| Crystal | Functional | log10 of the specific contact resistivity in Ω·cm² |
|---|---|---|
| Sb substituting for Si in plane 3 (site 4, 4 Si neighbors) at the a-Ti0.50Si0.50/Si interface, sample 14 | a tunnelling model on HSE06 + SOC | -9.22 |
| In substituting for Si in plane 2 (site 3, 4 Si neighbors) at the a-Ti0.50Si0.50/Si interface, sample 21 | a tunnelling model on r²SCAN (VASP, relaxed, spin orbit: False) | -9.25 |
| Sb substituting for Si in plane 2 (site 1, 4 Si neighbors) at the a-Co0.50Si0.50/Si interface, sample 4 | a tunnelling model on r²SCAN (VASP, relaxed) | -9.31 |
| substitutional gallium impurity at the a-Ti0.50(Si,Ge)0.50-on-Si0.5Ge0.5 contact (sample 1, atomic plane 4, Si site 1, first shell of 2 Ge and 2 Si) | a tunnelling model on HSE06 + SOC | -9.31 |
| selenium impurity replacing germanium at site 12, surrounded by 4 Ti and 2 Ge, inside the amorphous Ti0.50(Si,Ge)0.50 film contacting Si0.5Ge0.5 (wide sample 7) | a tunnelling model on r²SCAN (our DFT code, on VASP's structure, force limit: 0.01) | -8.83 |
| sulfur replacing germanium at site 3 (surrounded by 1 Ti and 4 Ge) in atomic plane 2 of sample 1 of an amorphous Ti0.50Ge0.50 contact on germanium | a tunnelling model on r²SCAN (VASP, relaxed) | -9.52 |
| As substituting for Ge in plane 3 (site 1, 4 Ge neighbors) at the a-Ti0.50Ge0.50/Ge interface, sample 2 | a tunnelling model on r²SCAN (VASP, relaxed) | -9.55 |
| B at film void site 3 (neighbors Ti ×3, Ge ×4, Si ×1) in a-Ti0.50(Si,Ge)0.50/Si0.5Ge0.5 contact stack sample #16 | a tunnelling model on r²SCAN (VASP, relaxed) | -9.23 |
| P for Si in plane 3 (site 2, with 2 Ge and 2 Si as neighbours) at a contact of amorphous Ti0.50(Si,Ge)0.50 on Si0.5Ge0.5, sample 9 | a tunnelling model on r²SCAN (VASP, relaxed, k points: 4) | -9.41 |
| P substituting for Si in plane 4 (site 1, 4 Si neighbors) at the a-Co0.50Si0.50/Si interface, sample 3 | a tunnelling model on HSE06 + SOC | -9.45 |
| As for Si in the film (site 8, with 7 Ti and 1 Si as neighbours) at a contact of amorphous Ti0.50Si0.50 on Si, sample 1 | a tunnelling model on r²SCAN (VASP, relaxed, force limit: 0.01) | -9.34 |
| substitutional P on Si site 1 of plane 3, with 4 Si nearest neighbors, in wide sample 1 of an amorphous Ti0.50Si0.50 contact to Si | a tunnelling model on HSE06 (our DFT code, unrelaxed) | -9.42 |
| B substituting for Si in plane 4 (site 1, 4 Si neighbors) at the a-Ti0.50Si0.50/Si interface, sample 5 | a tunnelling model on HSE06 + SOC | -9.14 |
| antimony impurity occupying germanium site 3 in plane 4, surrounded by 2 Ge and 2 Si, at an amorphous Ti0.50(Si,Ge)0.50 contact on Si0.5Ge0.5 (sample 10) | a tunnelling model on r²SCAN (VASP, relaxed, spin orbit: False) | -9.49 |
| wide sample 3 of the a-Ti0.50(Si,Ge)0.50/Si0.5Ge0.5 contact stack with one Si atom of the amorphous film (site 11, adjacent to 7 Ti and 3 Si) replaced by Al | a tunnelling model on HSE06 + SOC | -8.83 |
| As for Si in plane 3 (site 3, with 4 Si as neighbours) at a contact of amorphous Y0.33Si0.67 on Si, sample 4 | a tunnelling model on HSE06 + SOC | -9.34 |